Simulation summary

PBEsol gives the (1 0 0) surface of β-CrRbCl₃ (12.0 Å film) (remark: not the ground state) a surface formation energy of 0.12 J m⁻². PBEsol+D3(BJ) predicts that the (0 1 0) surface of AlInTe₃ [Cc, monoclinic] (6.4 Å film) (remark: doubtful: it includes the strain energy of another functional's geometry) has a surface formation energy of 0.57 J m⁻². r²SCAN+rVV10 predicts that the (11-20) surface of TiNiLa₂O₆ [R-3, rhombohedral] (11.1 Å film) (remark: not the ground state; doubtful: it includes the strain energy of another functional's geometry) has a surface formation energy of 1.42 J m⁻². LDA predicts that the (1 1 0) surface of ordered HgSe₀.₅Te₀.₅ [I-42d, tetragonal] (9.0 Å film) (remark: doubtful: it includes the strain energy of another functional's geometry) has a surface formation energy of 0.27 J m⁻². HSE06 predicts that the (101) surface of TiV5Mn4 [P4/mmm] (11.2 Å film) (remark: doubtful: it includes the strain energy of another functional's geometry) has a surface formation energy of 3.49 J m⁻². r²SCAN+D3(BJ)-ATM gives the (1 0 0) surface of BiCaLi [Pnma, orthorhombic] (11.5 Å film) a surface formation energy of 1.02 J m⁻². HSE03 predicts that the (0 0 1) surface of WTa₂C₃ [I4/mmm, tetragonal] (19.8 Å film) (remark: doubtful: it includes the strain energy of another functional's geometry) has a surface formation energy of 1.35 J m⁻². SG4 gives the (1 0 0) surface of WVAsP [Pmn2₁, orthorhombic] (9.8 Å film) (remark: doubtful: it includes the strain energy of another functional's geometry) a surface formation energy of 2.24 J m⁻². PBEsol gives the (0 1 0) surface of Al₅Ni₂Co₂Ru [Amm2, orthorhombic] (4.0 Å film) a surface formation energy of 2.30 J m⁻². PET-OMat-S (machine-learned potential) gives the (001) surface of Pt4Cu5Ge [P-1] (11.5 Å film) a surface formation energy of 1.69 J m⁻². HSE12s gives the (1 1 0) surface of MoTaN [P4/nmm, tetragonal] (6.5 Å film) (remark: doubtful: it includes the strain energy of another functional's geometry) a surface formation energy of 2.75 J m⁻². HSE06 predicts that the (0 0 1) surface of Ta₃Hf₂ [C2/m, monoclinic] (8.7 Å film) (remark: doubtful: it includes the strain energy of another functional's geometry) has a surface formation energy of 2.22 J m⁻².